rhombohedral Ag$_{2}$In$_{2}$SbSn [R3m, rhombohedral] | r2SCAN+rVV10 | electronic DOS in a window of about ±0.2 eV centered on the Fermi energy 0.366 states/eV per atom
epsilon-Fe2N-type CW$_{2}$, under biaxial strain of +2% in the (11$\bar{2}$0) plane | LDA | electronic DOS in a window of about ±0.2 eV centered on the Fermi energy 0.610 states/eV per atom
tetragonal F$_{4}$Nb [I4/mmm, tetragonal], +3% biaxial strain parallel to (001), zero out-of-plane strain | HSE06+D3(BJ) | electronic DOS in a window of about ±0.2 eV centered on the Fermi energy 0.293 states/eV per atom | energy difference ΔE with respect to the unstrained lattice 23.16 meV/atom | half-trace of the in-plane stress tensor (compression negative) 8.463 GPa
tetragonal PbSe$_{5}$Zn$_{4}$ [I4/mmm, tetragonal] | LDA | electronic DOS in a window of about ±0.2 eV centered on the Fermi energy 0.158 states/eV per atom
monoclinic Ca$_{2}$CuGe$_{2}$ [C2/m, monoclinic], +0.5% uniaxial strain parallel to [100] | PBEsol | electronic DOS in a window of about ±0.2 eV centered on the Fermi energy 0.320 states/eV per atom | energy difference ΔE with respect to the unstrained lattice 0.111 meV/atom | σ$_{uniaxial}$ (tensile > 0) 0.484 GPa
monoclinic Co$_{4}$NiRu [C2/m, monoclinic] | HSE06 | electronic DOS in a window of about ±0.2 eV centered on the Fermi energy 0.300 states/eV per atom | spin polarization near the Fermi level -34.57 % | largest single-site spin moment (m$_{max}$) 2.135 μ_B
BaCu4As2 [R-3m] | r²SCAN | electronic DOS in a window of about ±0.2 eV centered on the Fermi energy 0.220 states/eV per atom
monoclinic Al$_{3}$Ga$_{3}$Mn$_{2}$ [P2/m, monoclinic] | HSE06 | electronic DOS in a window of about ±0.2 eV centered on the Fermi energy 0.329 states/eV per atom | spin polarization near the Fermi level -15.07 % | largest single-site spin moment (m$_{max}$) 3.630 μ_B
MoPt2-type Ni$_{2}$V, +3.6% biaxial strain parallel to (001), zero out-of-plane strain | LDA | electronic DOS in a window of about ±0.2 eV centered on the Fermi energy 0.977 states/eV per atom | Fermi velocity averaged over the Fermi surface 3.172 10⁵ m/s
trigonal MoS$_{2}$Se$_{4}$V$_{2}$ [P3m1, trigonal] | LDA | electronic DOS in a window of about ±0.2 eV centered on the Fermi energy 0.681 states/eV per atom | largest single-site spin moment (m$_{max}$) 0.001 μ_B | spin polarization near the Fermi level -6.07 %
L12 NbRu$_{3}$ [Pm$\bar{3}$m, cubic], -2.4% uniaxial strain parallel to [110] | vdW-DF3-opt1 | electronic DOS in a window of about ±0.2 eV centered on the Fermi energy 1.136 states/eV per atom | Fermi velocity averaged over the Fermi surface 4.694 10⁵ m/s
rock-salt NbC [Fm-3m], +1.6% biaxial strain in the (110) plane | LDA | electronic DOS in a window of about ±0.2 eV centered on the Fermi energy 0.380 states/eV per atom | Fermi velocity averaged over the Fermi surface 7.761 10⁵ m/s
orthorhombic O$_{4}$WY [Cmmm, orthorhombic] | LDA | electronic DOS in a window of about ±0.2 eV centered on the Fermi energy 0.445 states/eV per atom
orthorhombic Au$_{2}$Bi$_{3}$In [Amm2, orthorhombic] | SOGGA | electronic DOS in a window of about ±0.2 eV centered on the Fermi energy 0.504 states/eV per atom
cubic Pd$_{3}$Zr [Pm$\bar{3}$m, cubic] | LDA | electronic DOS in a window of about ±0.2 eV centered on the Fermi energy 0.345 states/eV per atom | Fermi velocity averaged over the Fermi surface 2.810 10⁵ m/s
Ti4CuAl [P4/mmm] | LDA (VWN) | electronic DOS in a window of about ±0.2 eV centered on the Fermi energy 0.914 states/eV per atom